Simulation summary

We ran binary-encounter-Bethe (BEB) theory on G0W0 levels//ωB97X-D3(BJ) on gaseous HfCl3(SMe) (name: trichloro(methanethiolato)hafnium) (remark: not checked against measurements) and found that its total electron-impact ionization cross section at 70 eV is 20.9 Å², its total electron-impact ionization cross section at 100 eV is 20.0 Å², its total electron-impact ionization cross section at 200 eV is 15.4 Å², its total electron-impact ionization cross section at 500 eV is 8.78 Å² and its total electron-impact ionization cross section at 1000 eV is 5.26 Å².
We ran binary-encounter-Bethe (BEB) theory on G0W0 levels//ωB97X-D3(BJ) on gaseous AlF(NH2)2 (name: diamidofluoroaluminium) (remark: not checked against measurements) and found that its total electron-impact ionization cross section at 70 eV is 9.08 Å², its total electron-impact ionization cross section at 100 eV is 9.06 Å², its total electron-impact ionization cross section at 200 eV is 7.47 Å², its total electron-impact ionization cross section at 500 eV is 4.53 Å² and its total electron-impact ionization cross section at 1000 eV is 2.78 Å².
We ran binary-encounter-Bethe (BEB) theory on Hartree-Fock orbitals with an ωB97M-V threshold on gaseous GaMe3(thf) (name: trimethyl(tetrahydrofuran)gallium) (remark: not checked against measurements) and found that its total electron-impact ionization cross section at 70 eV is 23.4 Å², its total electron-impact ionization cross section at 100 eV is 22.9 Å², its total electron-impact ionization cross section at 200 eV is 18.5 Å², its total electron-impact ionization cross section at 500 eV is 11.1 Å² and its total electron-impact ionization cross section at 1000 eV is 6.81 Å².
We ran binary-encounter-Bethe (BEB) theory on G0W0 levels//ωB97X-D3(BJ) on gaseous SiMe3(dmae) (name: (2-dimethylaminoethoxy)trimethylsilane) (remark: not checked against measurements) and found that its total electron-impact ionization cross section at 70 eV is 28.9 Å², its total electron-impact ionization cross section at 100 eV is 28.1 Å², its total electron-impact ionization cross section at 200 eV is 22.2 Å², its total electron-impact ionization cross section at 500 eV is 13.0 Å² and its total electron-impact ionization cross section at 1000 eV is 7.83 Å².
When gaseous Sb(SH) (name: (sulfanyl)antimony) is calculated with binary-encounter-Bethe (BEB) theory on G0W0 levels//ωB97X-D3(BJ) (remark: not checked against measurements), the total electron-impact ionization cross section at 70 eV is 9.49 Å², the total electron-impact ionization cross section at 100 eV is 8.58 Å², the total electron-impact ionization cross section at 200 eV is 6.13 Å², the total electron-impact ionization cross section at 500 eV is 3.32 Å² and the total electron-impact ionization cross section at 1000 eV is 1.94 Å².
When gaseous ZnEt2(NMe3) (name: diethyl(trimethylamine)zinc) is calculated with binary-encounter-Bethe (BEB) theory on G0W0 levels//ωB97X-D3(BJ) (remark: not checked against measurements), the total electron-impact ionization cross section at 70 eV is 27.2 Å², the total electron-impact ionization cross section at 100 eV is 26.7 Å², the total electron-impact ionization cross section at 200 eV is 21.7 Å², the total electron-impact ionization cross section at 500 eV is 13.2 Å² and the total electron-impact ionization cross section at 1000 eV is 8.13 Å².
We ran binary-encounter-Bethe (BEB) theory on G0W0 levels//ωB97X-D3(BJ) on gaseous SbCl2(NEtMe) (name: dichloro(ethylmethylamido)antimony) (remark: not checked against measurements) and found that its total electron-impact ionization cross section at 70 eV is 22.6 Å², its total electron-impact ionization cross section at 100 eV is 21.6 Å², its total electron-impact ionization cross section at 200 eV is 16.7 Å², its total electron-impact ionization cross section at 500 eV is 9.54 Å² and its total electron-impact ionization cross section at 1000 eV is 5.72 Å².
When gaseous Ru(PF3)4 (name: tetrakis(trifluorophosphine)ruthenium) is calculated with binary-encounter-Bethe (BEB) theory on G0W0 levels//ωB97X-D3(BJ) (remark: not checked against measurements), the total electron-impact ionization cross section at 70 eV is 27.8 Å², the total electron-impact ionization cross section at 100 eV is 29.3 Å², the total electron-impact ionization cross section at 200 eV is 26.1 Å², the total electron-impact ionization cross section at 500 eV is 17.0 Å² and the total electron-impact ionization cross section at 1000 eV is 10.7 Å².
We ran binary-encounter-Bethe (BEB) theory on G0W0 levels//ωB97X-D3(BJ) on gaseous Ti(NMe2)3(OSiH3) (name: tris(dimethylamido)(siloxo)titanium) (remark: not checked against measurements) and found that its total electron-impact ionization cross section at 70 eV is 36.4 Å², its total electron-impact ionization cross section at 100 eV is 35.4 Å², its total electron-impact ionization cross section at 200 eV is 28.1 Å², its total electron-impact ionization cross section at 500 eV is 16.5 Å² and its total electron-impact ionization cross section at 1000 eV is 9.99 Å².
We ran binary-encounter-Bethe (BEB) theory on G0W0 levels//ωB97X-D3(BJ) on gaseous WF3Cl (name: chlorotrifluorotungsten) (remark: not checked against measurements; a ground state's spin is unsure) and found that its total electron-impact ionization cross section at 70 eV is 10.8 Å², its total electron-impact ionization cross section at 100 eV is 11.1 Å², its total electron-impact ionization cross section at 200 eV is 9.52 Å², its total electron-impact ionization cross section at 500 eV is 5.99 Å² and its total electron-impact ionization cross section at 1000 eV is 3.74 Å².
When gaseous Zr(vinyl)(OMe)3 (name: trimethoxo(vinyl)zirconium) is calculated with binary-encounter-Bethe (BEB) theory on G0W0 levels//ωB97X-D3(BJ) (remark: not checked against measurements), the total electron-impact ionization cross section at 70 eV is 25.1 Å², the total electron-impact ionization cross section at 100 eV is 24.7 Å², the total electron-impact ionization cross section at 200 eV is 19.9 Å², the total electron-impact ionization cross section at 500 eV is 11.9 Å² and the total electron-impact ionization cross section at 1000 eV is 7.24 Å².
When gaseous SiF(NHMe) (name: fluoro(methylamido)silicon) is calculated with binary-encounter-Bethe (BEB) theory on G0W0 levels//ωB97X-D3(BJ) (remark: not checked against measurements), the total electron-impact ionization cross section at 70 eV is 9.61 Å², the total electron-impact ionization cross section at 100 eV is 9.46 Å², the total electron-impact ionization cross section at 200 eV is 7.67 Å², the total electron-impact ionization cross section at 500 eV is 4.59 Å² and the total electron-impact ionization cross section at 1000 eV is 2.80 Å².